Calculated properties

1. bare Cu(111) versus methylated amorphous SiO₂ (a model of SiOCH), with 2.8 Si-CH₃ and 1.4 OH per nm², initial uptake of bis(cyclopentadienyl)ruthenium after the inhibitor pyridine (100 Pa; a layer with a one-molecule gap in each cell wherever it stays), gas-phase precursor at a pressure of 10 Pa: transition-state theory on rev-vdW-DF2//r2SCAN+rVV10 (no better than guessing on published processes) (remark: this method missed its lab check on sticking probabilities; first steps on ideal surfaces, not a film's selectivity; one patch of a glass that a learned potential made; the slab may have a lower form; this approach missed its lab check on selectivity; uptake on Cu(111) is rough; uptake on SiOCH may be too low) log10 uptake rate on Cu(111) minus log10 uptake rate on SiOCH at 150 °C 14.1, log10 uptake rate on Cu(111) minus log10 uptake rate on SiOCH at 250 °C 10.6, log10 uptake rate on Cu(111) minus log10 uptake rate on SiOCH at 350 °C 8.5
2. interstitial B at the Σ7 (321)[-111] symmetric tilt grain boundary in CsCl-type RuAl, one solute atom per 1.00 nm²: RPBE (remark: not checked against measurements) Rice-Wang embrittlement energy per solute atom, signed negative for embrittlers and positive for cohesion enhancers, solute at its lowest-energy site on either fracture surface -0.27 eV
3. amorphous HfO₂ (6.7 F nm⁻²), reaction Hf* + 4 F* + 4 H2(g) → Hf vacancy + HfH4(g) + 4 HF(g) at a top Hf atom (originally bonded to 5 F and 1 O), lateral cell area of 1.19 nm²: ωB97M-V//r2SCAN+rVV10 (remark: r2SCAN+rVV10 missed its lab check on which materials etch; one patch of a glass that a learned potential made; the surface is metastable, as it has a lower form) total reaction energy per atom removed 13.50 eV
4. Mn(CO)₅Cl (solid), molecular crystal, SG Pnma, 4 f.u./primitive cell: r2SCAN+rVV10//rev-vdW-DF2 (remark: the same calculation in rev-vdW-DF2 missed its lab check on differences between like compounds) static sublimation energy without vibrational contributions 95.7 kJ/mol, solid-to-gas enthalpy change at 298 K 90.7 kJ/mol
5. a-InZnO (In:Zn = 1:1), O atom (neighbours Zn at 1.92 Å (which has 4 O), Zn at 2.02 Å (4 O), Zn at 2.07 Å (4 O), In at 2.16 Å (5 O)), defect-free, melt-quenched sample 1, broadened by 1 eV, energy scale aligned to the experimental peak of ZnO: LAK with a full core hole on r2SCAN geometries (remark: not checked against measurements; a learned potential made the glass) O K-edge XAS peak cross-section (1st of 2 peaks) 1.11 Mb, O K-edge absorption cross section at the 2nd of 2 peaks 0.66 Mb
6. thermal ALD of TiAl on Al-terminated γ-TiAl(110) from TiF4, then AlH(CH3)2, doses: 10 Pa for 2 s then 100 Pa for 10 s, with 5 s purges: a mean-field microkinetic model on r2SCAN+rVV10//rev-vdW-DF2 (worse than guessing on published processes) (remark: this model missed its lab check; some by-products' volatility is assumed; saturation is unsure, as dense layers rebuild the surface; the slab's lower magnetic state isn't used; growth, off the film's composition, with solid Al4C3 favoured; the co-reactant alone keeps depositing its own metal) net growth per cycle of aluminum at a deposition temperature of 300 °C 19 atoms/nm², net growth per cycle of titanium at a deposition temperature of 300 °C 4.1 atoms/nm²
7. gas-phase reaction BH2(NHtBu) → BH2(NH2) + Me2C=CH2: transition-state theory on PBE0-D3(BJ) (remark: not checked against measurements) log10 of the high-pressure-limit rate constant in s⁻¹ at 200 °C -21.4, log10 of the high-pressure-limit rate constant in s⁻¹ at 300 °C -15.1, log10 of the high-pressure-limit rate constant in s⁻¹ at 400 °C -10.6
8. thermal ALD of Mo on Mo(110) from MoHCp(CO)3, then N2O, doses: 10 Pa for 2 s then 100 Pa for 10 s, with 5 s purges: a mean-field microkinetic model on RPBE//rev-vdW-DF2 (worse than guessing on published processes) (remark: this model missed its lab check; the model has no sink for the precursor's carbon, so any that stays limits growth; saturation is unsure, as dense layers rebuild the surface; self-limited growth, with solid Mo4O11 favoured) net growth per cycle of molybdenum at a deposition temperature of 200 °C 12 atoms/nm²
9. SrAg₅ (P6/mmm, no. 191), r2SCAN lattice parameters and atomic positions: DFT (r2SCAN) mean Fermi velocity vF 10.2 ×10⁵ m/s
10. H-terminated 4H-SiC(0001) with bilayer steps, reaction SiCl2(g) + H* → SiHCl2* (insertion in a surface bond) at a surface C atom at a step's edge, 2.62 nm² slab cell: transition-state theory on RPBE//r2SCAN+rVV10 (remark: not checked against measurements) log rate (base 10, s⁻¹ per free site) with the gas at 1 Torr as the initial state, at 1100 °C -7.0, log rate (base 10, s⁻¹ per free site) with the gas at 1 Torr as the initial state, at 1350 °C -5.5, log rate (base 10, s⁻¹ per free site) with the gas at 1 Torr as the initial state, at 1600 °C -4.4
11. cleavage of boron from surface-bound BBB, with B2 and B both staying adsorbed, on NiSi₂(111) terminated by silicon: optB88-vdW//rev-vdW-DF2 (remark: not checked against measurements; the surface itself rearranges) surface reaction energy ΔE, each adsorbate in its own cell 0.89 eV
12. electron-impact fragmentation of AlCl₂Br gas into the cation AlClBr⁺ and the atomic anion Cl⁻: B2GP-PLYP-D3(BJ)//ωB97X-D3(BJ) (remark: not checked against measurements) reaction threshold energy from thermochemistry at 0 K 9.00 eV
13. amorphous SiO₂ film surface with an areal OH density of 4.1/nm², reaction O-H* + Ru(EtCp)2 → O-Ru(EtCp)* + EtCpH (Ru(EtCp)2 = bis(ethylcyclopentadienyl)ruthenium) at a full inhibitor layer of butyl(dimethylamino)dimethylsilane (bound by SiMe2(nBu)(NMe2) + H* → SiC6H15* + C2H7N; 2.1 per nm²), less one molecule per cell,, lateral cell area: 1.45 nm²: HSE06-D3(BJ)//r2SCAN+rVV10 (remark: not checked against measurements; an unconfirmed saddle; one patch of a glass that a learned potential made; the slab has a lower form) transition-state energy relative to the separated reactants 1.13 eV, energy barrier with respect to the adsorbed state 2.30 eV
14. AlMe2Cl adsorbed on bare monoclinic WO3(001), coverage 0.92 per nm², intact: rev-vdW-DF2//r2SCAN+rVV10 (remark: not checked against measurements; at best metastable, as a reacted form is lower in r2SCAN+rVV10) adsorption energy relative to ½ [AlMe2Cl]2 -0.90 eV
15. rhombohedral InSe, N_Se, Wyckoff site 3a, coordination number 3 with In ligands, mean distance 2.65 Å, each chemical potential equal to the energy per atom of the pure element: hybrid DFT (HSE06) (remark: not checked against measurements) E_form (EF at midgap) 2.95 eV, equilibrium charge state for a mid-gap Fermi level -1 e, energy of formation for net charge 0 with the electron chemical potential at the VBM 3.23 eV, energy of formation for net charge -1 with the electron chemical potential at the VBM 3.52 eV
16. the gas-phase protolysis SnCl4 + CH3OH → Sn(CH3O)Cl3 + HCl: PW6B95-D3(BJ)//ωB97X-D3(BJ) ΔH_rxn at 298 K 53.6 kJ/mol